Relaxed structures from a DFT study of Y on Mo's site beside an adatom of H in free-standing monolayer 2H-MoS2

They can include metastable forms and reference structures, such as a clean host or a free molecule. Learned potentials proposed many of the starting structures, and made any amorphous part.

A slab (HMo35S72Y, charge +1, net moment 1 μB), relaxed in r2SCAN+rVV10:
109
Lattice="19.0338 0 0 -9.5169 16.4837 0 0 0 19" pbc="T T F"
S 0.007 2.08 7.649
S 7.72 15.437 7.649
S 3.187 1.824 7.75
S 6.365 1.834 7.737
S 9.523 1.831 7.729
S 12.681 1.833 7.721
S 15.867 1.828 7.727
S 4.778 4.585 7.725
S 7.943 4.576 7.727
S 11.106 4.577 7.726
S 14.27 4.584 7.722
S -1.607 4.678 7.71
S 1.617 4.676 7.711
S 6.353 7.321 7.724
S 9.525 7.316 7.727
S 12.692 7.32 7.73
S -3.177 7.352 7.726
S 0.001 7.367 7.721
S 3.181 7.351 7.72
S -4.741 10.057 7.738
S -1.585 10.081 7.735
S 1.577 10.078 7.726
S 4.741 10.052 7.72
S 7.934 10.052 7.725
S 11.11 10.054 7.738
S 6.276 12.744 7.712
S -6.282 12.751 7.749
S -0.006 12.815 7.734
S 3.137 12.798 7.72
S 9.53 12.809 7.75
S -7.678 15.421 7.706
S -4.666 15.547 7.748
S 4.662 15.536 7.71
S -1.563 15.559 7.737
S 1.561 15.558 7.725
S -3.152 12.808 7.75
Y -9.486 16.466 9.171
Mo 6.398 0.002 9.304
Mo 9.523 0.001 9.292
Mo 11.107 2.747 9.284
Mo 14.277 2.745 9.272
Mo 4.774 2.758 9.289
Mo 7.947 2.75 9.289
Mo -1.596 2.865 9.256
Mo 1.61 2.869 9.266
Mo -3.19 5.53 9.281
Mo 3.2 5.533 9.28
Mo 6.358 5.496 9.283
Mo 9.524 5.49 9.285
Mo 12.69 5.49 9.284
Mo 0.005 5.55 9.277
Mo 4.762 8.239 9.283
Mo 7.936 8.229 9.283
Mo 11.108 8.225 9.29
Mo 14.277 8.236 9.293
Mo -1.586 8.257 9.29
Mo 1.59 8.258 9.286
Mo 6.325 10.945 9.28
Mo 12.714 10.942 9.305
Mo -3.161 10.978 9.304
Mo -0.001 10.989 9.295
Mo 3.16 10.977 9.285
Mo 9.514 10.968 9.289
Mo -7.852 13.622 9.313
Mo -4.721 13.714 9.316
Mo -1.571 13.731 9.304
Mo 1.573 13.727 9.29
Mo 4.712 13.703 9.277
Mo 7.838 13.655 9.266
Mo 6.238 16.431 9.256
Mo -6.206 16.47 9.312
Mo 3.133 16.48 9.281
S 9.529 1.837 10.848
S 12.692 1.834 10.837
S 15.881 1.819 10.795
S 3.177 1.854 10.827
S 0.013 2.029 10.839
S 4.775 4.593 10.842
S 7.942 4.581 10.844
S 11.107 4.575 10.842
S 14.274 4.574 10.837
S -1.601 4.652 10.834
S 1.611 4.661 10.837
S 3.182 7.346 10.845
S 6.352 7.321 10.842
S 9.52 7.313 10.844
S 12.69 7.311 10.848
S 0.005 7.355 10.848
S 4.745 10.054 10.845
S 7.926 10.05 10.842
S 3.149 12.801 10.848
S 6.285 12.757 10.837
S 9.498 12.803 10.828
S 4.687 15.543 10.833
S 7.767 15.457 10.839
S 6.366 1.849 10.85
S -3.174 7.339 10.851
S -4.739 10.042 10.864
S 11.097 10.045 10.851
S -1.577 10.071 10.859
S 1.585 10.074 10.851
S -6.283 12.733 10.877
S -3.141 12.802 10.87
S 0.006 12.813 10.859
S -4.651 15.557 10.877
S -1.55 15.565 10.863
S 1.574 15.562 10.85
S -7.628 15.393 11.059
H -8.786 16.074 11.351

A slab (HMo35S72Y, charge +1, net moment 3 μB), relaxed in HSE06:
109
Lattice="18.902 0 0 -9.451 16.3696 0 0 0 19" pbc="T T F"
S 6.306 1.822 7.346
S 9.446 1.821 7.348
S -0.007 2.074 7.288
S 7.874 4.546 7.346
S 11.016 4.546 7.348
S -1.602 4.644 7.337
S 1.594 4.645 7.332
S 4.731 4.55 7.346
S 14.159 4.554 7.348
S -3.159 7.299 7.342
S -0.001 7.315 7.341
S 3.155 7.299 7.344
S 6.3 7.269 7.348
S 9.445 7.266 7.348
S 12.594 7.27 7.345
S -4.71 9.984 7.341
S -1.568 10.008 7.342
S 1.572 10.009 7.345
S 11.023 9.984 7.348
S -6.23 12.66 7.336
S -3.117 12.711 7.341
S 0.003 12.726 7.345
S 6.233 12.661 7.348
S -7.658 15.325 7.288
S -4.632 15.427 7.332
S 4.631 15.437 7.349
S -1.552 15.453 7.343
S 3.138 1.812 7.372
S 12.584 1.822 7.357
S 15.748 1.821 7.382
S 4.71 9.985 7.351
S 7.87 9.986 7.356
S 3.124 12.717 7.355
S 9.452 12.726 7.38
S 7.675 15.344 7.371
S 1.552 15.456 7.352
Y 0.054 0.031 8.883
Mo 9.446 0.001 8.901
Mo 4.731 2.731 8.895
Mo 7.875 2.729 8.896
Mo 11.012 2.731 8.901
Mo 14.156 2.742 8.904
Mo -1.599 2.872 8.898
Mo 1.593 2.874 8.894
Mo -3.175 5.497 8.897
Mo -0.003 5.516 8.896
Mo 3.166 5.495 8.896
Mo 6.301 5.455 8.897
Mo 9.445 5.453 8.897
Mo 12.589 5.459 8.897
Mo -1.579 8.203 8.896
Mo 1.576 8.203 8.898
Mo 4.724 8.18 8.901
Mo 7.871 8.171 8.901
Mo 11.022 8.172 8.896
Mo 14.172 8.182 8.895
Mo -6.278 10.871 8.896
Mo -3.136 10.901 8.896
Mo 0 10.913 8.899
Mo 3.137 10.901 8.905
Mo 6.274 10.872 8.912
Mo 9.452 10.888 8.903
Mo -7.763 13.548 8.897
Mo 7.765 13.515 8.918
Mo -4.676 13.608 8.896
Mo -1.559 13.633 8.898
Mo 1.558 13.635 8.905
Mo 4.681 13.615 8.913
Mo -6.165 16.311 8.894
Mo 6.136 16.336 8.919
Mo -3.11 16.364 8.895
Mo 3.102 16.367 8.913
S 3.138 1.811 10.415
S 6.304 1.822 10.445
S 15.746 1.842 10.43
S 4.73 4.548 10.445
S 7.873 4.545 10.446
S 11.015 4.55 10.448
S 14.158 4.562 10.449
S -3.16 7.3 10.45
S 9.448 7.264 10.447
S 12.595 7.271 10.447
S -4.709 9.983 10.45
S 11.03 9.98 10.448
S 9.468 12.714 10.429
S 9.441 1.823 10.45
S 12.579 1.833 10.455
S -0.005 2.07 10.5
S -1.6 4.646 10.457
S 1.594 4.643 10.458
S -0.003 7.314 10.452
S 3.153 7.295 10.452
S 6.3 7.265 10.45
S -1.571 10.006 10.451
S 1.566 10.005 10.455
S 4.703 9.975 10.46
S 7.877 9.976 10.454
S 6.223 12.65 10.483
S -6.228 12.661 10.457
S -3.119 12.71 10.451
S -0.003 12.723 10.455
S 3.114 12.711 10.461
S -7.66 15.33 10.5
S -4.633 15.428 10.458
S 4.616 15.433 10.483
S 7.697 15.355 10.476
S -1.557 15.453 10.452
S 1.539 15.454 10.46
H 7.236 15.087 11.712

A slab (HMo35S72Y, charge +1, net moment 1 μB), relaxed in HSE06:
109
Lattice="18.902 0 0 -9.451 16.3696 0 0 0 19" pbc="T T F"
S 9.455 1.82 7.75
S 12.59 1.821 7.742
S 15.753 1.818 7.748
S 0.008 2.082 7.658
S 7.886 4.547 7.747
S 11.026 4.547 7.746
S -1.598 4.649 7.728
S 4.743 4.557 7.744
S 14.168 4.555 7.742
S 1.604 4.651 7.729
S -3.157 7.302 7.746
S -0.001 7.319 7.742
S 3.157 7.303 7.741
S 6.306 7.272 7.745
S 9.456 7.267 7.748
S 1.564 10.01 7.748
S 4.705 9.984 7.742
S 7.876 9.984 7.745
S 3.112 12.711 7.742
S 6.225 12.655 7.73
S -7.619 15.312 7.718
S 7.652 15.322 7.659
S 4.626 15.429 7.728
S 1.549 15.452 7.746
S 3.162 1.815 7.77
S 6.319 1.823 7.756
S 12.602 7.271 7.75
S -4.709 9.988 7.758
S -1.575 10.013 7.755
S 11.032 9.986 7.757
S -6.237 12.663 7.766
S -3.131 12.72 7.771
S -0.008 12.727 7.755
S 9.46 12.723 7.772
S -4.633 15.438 7.765
S -1.553 15.453 7.757
Y -9.43 16.358 9.172
Mo 6.352 0.002 9.315
Mo 9.455 0.002 9.305
Mo 4.741 2.742 9.299
Mo 7.889 2.733 9.301
Mo 11.027 2.73 9.296
Mo 14.173 2.73 9.285
Mo -1.59 2.853 9.268
Mo 1.597 2.861 9.276
Mo -3.168 5.494 9.293
Mo 0.003 5.515 9.289
Mo 3.175 5.498 9.292
Mo 6.312 5.459 9.295
Mo 9.456 5.454 9.297
Mo 12.6 5.455 9.296
Mo -1.577 8.202 9.303
Mo 1.577 8.203 9.299
Mo 4.727 8.184 9.296
Mo 7.879 8.173 9.296
Mo 11.028 8.171 9.302
Mo 14.177 8.18 9.305
Mo -3.14 10.903 9.316
Mo -0.002 10.914 9.308
Mo 3.135 10.903 9.299
Mo 6.277 10.871 9.293
Mo 9.447 10.892 9.301
Mo 12.625 10.868 9.316
Mo -7.79 13.527 9.324
Mo -4.688 13.62 9.328
Mo -1.562 13.637 9.316
Mo 1.559 13.634 9.303
Mo 4.676 13.609 9.29
Mo 7.772 13.556 9.277
Mo 6.185 16.32 9.269
Mo -6.158 16.352 9.323
Mo 3.109 16.366 9.294
S 3.151 1.846 10.826
S 12.601 1.823 10.841
S 15.768 1.81 10.798
S 0.012 2.021 10.845
S 11.028 4.546 10.847
S 14.173 4.545 10.841
S -1.591 4.623 10.84
S 1.597 4.634 10.843
S 4.74 4.563 10.846
S 7.885 4.552 10.848
S 6.306 7.272 10.846
S 9.452 7.265 10.848
S 7.869 9.982 10.847
S 6.236 12.669 10.844
S 9.428 12.717 10.827
S 7.707 15.349 10.845
S 4.652 15.436 10.841
S 6.32 1.838 10.854
S 9.46 1.826 10.851
S -3.154 7.289 10.855
S 0.002 7.306 10.853
S 3.158 7.297 10.85
S 12.6 7.263 10.852
S -4.707 9.974 10.867
S -1.568 10.003 10.864
S 1.571 10.005 10.857
S 4.71 9.985 10.851
S 11.019 9.977 10.855
S -6.238 12.644 10.884
S -3.12 12.714 10.874
S 0.004 12.726 10.864
S 3.124 12.714 10.853
S -4.616 15.45 10.883
S -1.54 15.459 10.867
S 1.561 15.456 10.855
S -7.566 15.283 11.058
H -8.724 15.962 11.342

A slab (HMo35S72Y, charge +1, net moment 1 μB), relaxed in HSE06:
109
Lattice="18.902 0 0 -9.451 16.3696 0 0 0 19" pbc="T T F"
S -0.007 2.08 7.291
S -1.606 4.648 7.344
S 1.595 4.65 7.338
S -3.16 7.301 7.348
S -0.001 7.317 7.347
S -4.707 9.981 7.348
S -6.222 12.653 7.339
S -3.112 12.709 7.349
S -7.639 15.318 7.286
S -4.621 15.425 7.337
S 3.143 1.808 7.375
S 6.307 1.823 7.354
S 9.444 1.821 7.357
S 12.578 1.823 7.363
S 15.737 1.825 7.377
S 7.873 4.546 7.355
S 11.013 4.546 7.355
S 4.731 4.553 7.352
S 14.156 4.558 7.353
S 3.155 7.3 7.352
S 6.298 7.269 7.356
S 9.443 7.266 7.355
S 12.593 7.271 7.352
S -1.567 10.007 7.351
S 1.571 10.009 7.355
S 4.707 9.984 7.36
S 7.868 9.985 7.362
S 11.023 9.983 7.353
S 0.003 12.725 7.355
S 3.12 12.715 7.363
S 6.226 12.655 7.353
S 9.455 12.726 7.381
S 7.663 15.339 7.381
S 4.621 15.438 7.358
S -1.549 15.452 7.352
S 1.548 15.455 7.36
Y 0.06 0.02 8.858
Mo 9.445 0.002 8.91
Mo 4.728 2.732 8.9
Mo 7.874 2.73 8.905
Mo 11.01 2.733 8.909
Mo 14.154 2.743 8.907
Mo -1.601 2.861 8.894
Mo 1.586 2.871 8.894
Mo -0.003 5.519 8.9
Mo 3.167 5.496 8.903
Mo 6.3 5.455 8.905
Mo 9.443 5.453 8.905
Mo 12.587 5.459 8.903
Mo 15.723 5.5 8.902
Mo -1.579 8.202 8.904
Mo 1.575 8.203 8.907
Mo 4.723 8.18 8.909
Mo 7.871 8.171 8.908
Mo 11.022 8.172 8.903
Mo 14.172 8.182 8.903
Mo -6.276 10.868 8.902
Mo -3.136 10.899 8.904
Mo 0 10.913 8.909
Mo 3.136 10.901 8.914
Mo 6.273 10.87 8.919
Mo 9.452 10.889 8.906
Mo -7.757 13.544 8.895
Mo 7.763 13.513 8.917
Mo -4.672 13.606 8.901
Mo -1.558 13.632 8.908
Mo 1.557 13.635 8.914
Mo 4.678 13.614 8.919
Mo -6.158 16.311 8.894
Mo 6.137 16.347 8.917
Mo -3.106 16.363 8.904
Mo 3.095 16.368 8.92
S 3.137 1.805 10.416
S 15.74 1.844 10.432
S 9.471 12.718 10.428
S 6.302 1.823 10.452
S 9.441 1.824 10.46
S 12.577 1.834 10.46
S -0.006 2.059 10.482
S 4.728 4.548 10.453
S 7.872 4.546 10.455
S -1.603 4.64 10.454
S 1.592 4.641 10.459
S 11.014 4.551 10.456
S 14.157 4.563 10.454
S -3.16 7.299 10.458
S -0.004 7.312 10.46
S 3.152 7.294 10.461
S 6.299 7.265 10.458
S 9.447 7.265 10.455
S 12.593 7.271 10.454
S -4.709 9.982 10.458
S -1.571 10.005 10.461
S 1.566 10.004 10.465
S 4.703 9.975 10.468
S 7.877 9.978 10.46
S 11.028 9.981 10.453
S 6.223 12.65 10.486
S -6.226 12.658 10.46
S -3.118 12.709 10.46
S -0.003 12.723 10.465
S 3.115 12.712 10.469
S -7.658 15.328 10.488
S -4.631 15.427 10.462
S 4.617 15.437 10.482
S 7.696 15.357 10.463
S -1.556 15.452 10.462
S 1.538 15.455 10.47
H 7.265 15.109 11.714

A slab (HMo35S72Y, net moment 2 μB), relaxed in HSE06:
109
Lattice="18.902 0 0 -9.451 16.3696 0 0 0 19" pbc="T T F"
S -0.008 2.074 7.299
S -1.602 4.649 7.349
S 1.592 4.648 7.344
S -7.662 15.342 7.3
S 3.134 1.806 7.391
S 6.306 1.818 7.364
S 9.446 1.818 7.369
S 12.585 1.818 7.375
S 15.751 1.818 7.394
S 4.728 4.547 7.364
S 7.873 4.544 7.366
S 11.017 4.544 7.368
S 14.161 4.552 7.366
S -3.161 7.303 7.359
S -0.002 7.319 7.356
S 3.155 7.301 7.359
S 6.299 7.269 7.367
S 9.446 7.266 7.367
S 12.594 7.272 7.366
S -4.712 9.99 7.361
S -1.569 10.011 7.361
S 1.572 10.011 7.363
S 4.71 9.989 7.366
S 7.867 9.986 7.376
S 11.027 9.985 7.372
S -6.255 12.674 7.37
S -3.122 12.711 7.362
S 0.003 12.726 7.366
S 3.128 12.716 7.372
S 6.257 12.674 7.376
S 9.454 12.706 7.392
S -4.632 15.423 7.355
S -1.552 15.45 7.365
S 4.63 15.432 7.367
S 7.674 15.357 7.37
S 1.554 15.453 7.373
Y 0.049 0.014 8.89
Mo 4.728 2.726 8.91
Mo 7.874 2.727 8.916
Mo 11.015 2.729 8.92
Mo 14.16 2.737 8.918
Mo -1.596 2.874 8.906
Mo 1.589 2.877 8.905
Mo -3.174 5.5 8.911
Mo -0.004 5.52 8.908
Mo 3.163 5.497 8.91
Mo 6.298 5.453 8.913
Mo 9.445 5.452 8.915
Mo 12.592 5.458 8.915
Mo -1.578 8.205 8.912
Mo 1.575 8.204 8.913
Mo 4.722 8.183 8.916
Mo 7.872 8.169 8.918
Mo 11.022 8.17 8.916
Mo 14.173 8.187 8.914
Mo -6.275 10.875 8.918
Mo -3.138 10.902 8.916
Mo 0.001 10.913 8.917
Mo 3.138 10.902 8.921
Mo 6.27 10.872 8.927
Mo 9.45 10.886 8.924
Mo 7.822 13.527 8.939
Mo -7.824 13.556 8.921
Mo -4.678 13.61 8.917
Mo -1.561 13.63 8.918
Mo 1.561 13.633 8.924
Mo 4.684 13.616 8.929
Mo -6.179 16.299 8.911
Mo 6.152 16.324 8.924
Mo -3.108 16.362 8.915
Mo -0.003 16.368 8.921
Mo 3.104 16.365 8.932
S 3.13 1.809 10.425
S 15.757 1.834 10.435
S 6.301 1.82 10.463
S 9.442 1.821 10.468
S 12.585 1.83 10.472
S -0.007 2.068 10.505
S 4.725 4.545 10.458
S 7.871 4.545 10.463
S 11.017 4.549 10.465
S -1.598 4.645 10.468
S 1.591 4.643 10.47
S 14.163 4.558 10.463
S -3.159 7.301 10.466
S -0.003 7.314 10.466
S 3.152 7.296 10.467
S 6.297 7.265 10.465
S 9.447 7.264 10.466
S 12.596 7.271 10.464
S -4.71 9.987 10.471
S -1.571 10.006 10.469
S 1.568 10.005 10.471
S 4.703 9.979 10.476
S 7.869 9.976 10.47
S 11.033 9.979 10.466
S -6.251 12.674 10.468
S -3.123 12.71 10.472
S -0.002 12.722 10.474
S 3.122 12.71 10.478
S 6.245 12.659 10.485
S 9.471 12.692 10.465
S -7.67 15.352 10.52
S -4.636 15.426 10.473
S 4.628 15.431 10.494
S 7.715 15.355 10.495
S -1.557 15.45 10.472
S 1.543 15.451 10.478
H 7.188 15.078 11.701

A slab (HMo35S72Y), relaxed in HSE06:
109
Lattice="18.902 0 0 -9.451 16.3696 0 0 0 19" pbc="T T F"
S 12.597 1.821 7.746
S -0.003 2.076 7.664
S 1.604 4.624 7.748
S -1.591 4.652 7.74
S 3.153 7.298 7.747
S 4.702 9.981 7.745
S 7.877 9.985 7.749
S 3.109 12.709 7.743
S 6.223 12.653 7.731
S -7.643 15.313 7.711
S 7.662 15.321 7.666
S 4.627 15.426 7.726
S 1.547 15.451 7.748
S 3.175 1.829 7.773
S 6.322 1.82 7.76
S 9.457 1.819 7.754
S 15.769 1.82 7.76
S 7.887 4.548 7.752
S 11.03 4.547 7.752
S 4.741 4.559 7.754
S 14.175 4.555 7.75
S -3.154 7.303 7.756
S 0.001 7.314 7.751
S 6.305 7.273 7.751
S 9.458 7.268 7.754
S 12.605 7.273 7.759
S -4.708 9.99 7.765
S -1.576 10.013 7.762
S 1.562 10.008 7.753
S 11.035 9.988 7.763
S -6.234 12.666 7.771
S -3.135 12.726 7.774
S -0.011 12.727 7.758
S 9.461 12.723 7.772
S -4.662 15.454 7.774
S -1.559 15.452 7.758
Y 0.036 0.009 9.192
Mo 3.252 0.018 9.329
Mo 6.348 -0.001 9.316
Mo 9.453 -0.001 9.306
Mo 4.749 2.743 9.307
Mo 7.891 2.734 9.304
Mo 11.031 2.729 9.299
Mo 14.179 2.728 9.29
Mo 1.625 2.816 9.292
Mo -1.574 2.859 9.281
Mo -3.165 5.496 9.303
Mo 0.005 5.512 9.3
Mo 3.17 5.5 9.301
Mo 6.314 5.461 9.3
Mo 9.458 5.454 9.301
Mo 12.603 5.454 9.303
Mo -4.723 8.183 9.313
Mo -1.574 8.203 9.311
Mo 1.577 8.202 9.305
Mo 4.724 8.183 9.3
Mo 7.879 8.176 9.3
Mo 11.029 8.173 9.308
Mo -6.277 10.871 9.322
Mo -3.14 10.908 9.321
Mo -0.003 10.915 9.312
Mo 3.134 10.902 9.301
Mo 6.274 10.869 9.294
Mo 9.448 10.895 9.302
Mo -7.79 13.54 9.318
Mo -4.691 13.626 9.33
Mo -1.564 13.639 9.318
Mo 1.558 13.633 9.304
Mo 4.673 13.607 9.289
Mo 7.772 13.557 9.274
Mo 6.186 16.31 9.271
Mo 3.11 16.363 9.294
S 12.606 1.819 10.842
S 15.779 1.806 10.799
S 3.173 1.86 10.847
S 11.03 4.544 10.85
S 14.177 4.542 10.847
S 1.601 4.613 10.848
S 4.741 4.566 10.849
S 6.306 7.273 10.849
S 7.869 9.987 10.848
S 6.235 12.669 10.841
S 9.429 12.724 10.822
S 7.704 15.344 10.845
S 4.65 15.432 10.843
S 6.326 1.832 10.856
S 9.462 1.823 10.852
S 0.001 2.017 10.869
S -1.587 4.628 10.851
S 7.886 4.551 10.851
S -3.151 7.292 10.863
S 0.005 7.306 10.86
S 3.156 7.296 10.857
S 9.452 7.266 10.852
S 12.601 7.264 10.857
S -4.707 9.979 10.873
S -1.568 10.007 10.869
S 1.571 10.007 10.86
S 4.708 9.985 10.853
S 11.019 9.982 10.859
S -6.241 12.655 10.882
S -3.124 12.723 10.877
S 0.002 12.728 10.865
S 3.122 12.714 10.854
S -4.64 15.465 10.877
S -1.546 15.459 10.868
S 1.56 15.455 10.855
S -7.588 15.304 11.055
H -8.808 15.878 11.336

A slab (HMo35S72Y), relaxed in HSE06:
109
Lattice="18.902 0 0 -9.451 16.3696 0 0 0 19" pbc="T T F"
S -0.007 2.083 7.303
S -7.642 15.332 7.299
S 3.14 1.805 7.393
S 6.308 1.819 7.374
S 9.445 1.819 7.38
S 12.581 1.82 7.383
S 15.74 1.821 7.391
S 4.73 4.55 7.372
S 7.873 4.545 7.376
S 11.015 4.546 7.377
S 14.159 4.556 7.372
S -1.605 4.653 7.358
S 1.596 4.655 7.353
S -3.16 7.305 7.366
S -0.001 7.322 7.364
S 3.156 7.304 7.369
S 6.299 7.269 7.377
S 9.445 7.266 7.376
S 12.595 7.272 7.374
S -4.708 9.987 7.368
S -1.567 10.011 7.371
S 1.571 10.011 7.373
S 4.708 9.987 7.376
S 7.866 9.984 7.384
S 11.028 9.983 7.377
S -6.244 12.666 7.371
S -3.116 12.709 7.369
S 0.004 12.726 7.376
S 3.125 12.715 7.381
S 6.248 12.666 7.381
S 9.452 12.705 7.392
S 7.658 15.344 7.376
S -4.62 15.422 7.362
S -1.548 15.45 7.374
S 4.623 15.434 7.376
S 1.551 15.453 7.381
Y 0.045 0.004 8.855
Mo 9.448 -0.001 8.932
Mo 4.726 2.727 8.917
Mo 7.874 2.728 8.926
Mo 11.013 2.731 8.929
Mo 14.159 2.739 8.923
Mo -1.598 2.861 8.904
Mo 1.584 2.871 8.904
Mo -3.176 5.503 8.918
Mo -0.003 5.524 8.914
Mo 3.167 5.499 8.919
Mo 6.299 5.453 8.924
Mo 9.445 5.453 8.926
Mo 12.59 5.458 8.923
Mo -4.727 8.186 8.923
Mo -1.578 8.205 8.922
Mo 1.575 8.204 8.924
Mo 4.722 8.183 8.927
Mo 7.872 8.169 8.928
Mo 11.022 8.171 8.924
Mo -6.272 10.872 8.923
Mo -3.136 10.901 8.925
Mo 0.001 10.914 8.928
Mo 3.138 10.902 8.932
Mo 6.269 10.87 8.936
Mo 9.451 10.887 8.928
Mo 7.813 13.524 8.938
Mo -7.814 13.554 8.917
Mo -4.673 13.608 8.922
Mo -1.559 13.63 8.928
Mo 1.561 13.633 8.934
Mo 4.681 13.614 8.935
Mo -6.174 16.3 8.91
Mo 6.151 16.337 8.924
Mo -3.104 16.363 8.925
Mo 3.099 16.366 8.939
S 3.129 1.803 10.428
S 15.75 1.835 10.44
S 6.299 1.821 10.471
S 9.442 1.823 10.479
S 12.584 1.832 10.478
S -0.008 2.053 10.484
S 4.724 4.545 10.468
S 7.871 4.546 10.474
S -1.6 4.64 10.466
S 1.591 4.641 10.472
S 11.017 4.55 10.475
S 14.163 4.559 10.469
S -3.158 7.3 10.475
S -0.003 7.313 10.476
S 3.152 7.296 10.478
S 6.298 7.265 10.475
S 9.448 7.265 10.475
S 12.597 7.271 10.472
S -4.709 9.987 10.479
S -1.57 10.006 10.479
S 1.568 10.005 10.482
S 4.703 9.979 10.487
S 7.871 9.978 10.477
S 11.033 9.981 10.471
S -6.249 12.672 10.47
S -3.122 12.71 10.481
S -0.001 12.722 10.485
S 3.122 12.712 10.487
S 6.243 12.659 10.491
S 9.471 12.698 10.461
S -7.674 15.349 10.501
S -4.635 15.426 10.477
S 4.628 15.435 10.495
S 7.713 15.357 10.487
S -1.556 15.45 10.483
S 1.543 15.452 10.489
H 7.201 15.086 11.701

A slab (HMo35S72Y, charge +2), relaxed in HSE06:
109
Lattice="18.902 0 0 -9.451 16.3696 0 0 0 19" pbc="T T F"
S 6.296 1.826 7.337
S 9.442 1.82 7.334
S 12.569 1.821 7.338
S 15.725 1.842 7.343
S 0.009 2.107 7.291
S 4.728 4.546 7.335
S 7.869 4.542 7.335
S 11.008 4.546 7.331
S -1.614 4.645 7.331
S 14.152 4.557 7.334
S 1.592 4.678 7.316
S -3.162 7.301 7.326
S -0.004 7.322 7.33
S 3.155 7.301 7.337
S 6.295 7.266 7.335
S 9.442 7.261 7.333
S 12.59 7.265 7.327
S -4.706 9.974 7.325
S -1.567 10.004 7.33
S 1.571 10.01 7.335
S 4.709 9.983 7.341
S 7.864 9.976 7.338
S 11.018 9.977 7.33
S -6.211 12.634 7.312
S 6.221 12.644 7.338
S -3.107 12.702 7.328
S 0.006 12.724 7.333
S 3.12 12.715 7.34
S 9.463 12.721 7.346
S -7.615 15.31 7.289
S -4.596 15.408 7.306
S 4.626 15.45 7.345
S -1.547 15.451 7.332
S 1.547 15.455 7.336
S 3.111 1.787 7.373
S 7.67 15.331 7.406
Y 0.073 0.046 8.84
Mo 9.445 0.002 8.889
Mo 12.541 0.001 8.898
Mo 15.611 0.005 8.898
Mo 4.713 2.728 8.885
Mo 7.872 2.724 8.886
Mo 11.006 2.734 8.887
Mo 14.145 2.739 8.885
Mo -1.628 2.842 8.876
Mo 1.57 2.923 8.885
Mo 9.44 5.45 8.884
Mo -0.005 5.525 8.885
Mo 3.167 5.492 8.889
Mo 6.296 5.454 8.887
Mo 12.581 5.458 8.882
Mo 15.719 5.505 8.883
Mo -1.582 8.202 8.886
Mo 1.573 8.208 8.89
Mo 4.725 8.179 8.892
Mo 7.869 8.166 8.888
Mo 11.022 8.168 8.881
Mo 14.168 8.177 8.882
Mo -3.135 10.894 8.884
Mo 0 10.913 8.89
Mo 3.136 10.902 8.895
Mo 6.278 10.865 8.9
Mo 9.445 10.888 8.881
Mo 12.625 10.859 8.879
Mo -7.748 13.523 8.866
Mo 7.768 13.513 8.889
Mo -4.669 13.599 8.88
Mo -1.554 13.629 8.887
Mo 1.559 13.636 8.894
Mo 4.677 13.613 8.899
Mo -6.117 16.271 8.879
Mo -3.109 16.361 8.885
S 3.11 1.783 10.394
S 6.295 1.825 10.433
S 9.441 1.823 10.441
S 12.569 1.832 10.442
S 15.724 1.86 10.424
S 4.729 4.543 10.439
S 7.871 4.542 10.436
S -1.614 4.636 10.432
S 11.01 4.55 10.437
S 14.151 4.562 10.432
S -3.166 7.3 10.442
S -0.008 7.319 10.445
S 3.153 7.297 10.444
S 6.299 7.263 10.443
S 9.448 7.261 10.435
S 12.589 7.266 10.435
S -4.71 9.975 10.438
S -1.572 10.004 10.443
S 1.566 10.008 10.449
S 7.878 9.972 10.443
S 11.021 9.977 10.429
S -6.222 12.643 10.439
S -3.114 12.702 10.44
S 0 12.723 10.447
S 9.478 12.715 10.406
S 7.693 15.352 10.421
S -1.553 15.451 10.442
S 0.007 2.081 10.459
S 1.589 4.672 10.457
S 4.705 9.976 10.451
S 6.223 12.649 10.459
S 3.115 12.714 10.451
S -7.634 15.316 10.45
S -4.604 15.406 10.456
S 4.623 15.448 10.451
S 1.538 15.455 10.451
H 7.361 15.143 11.711
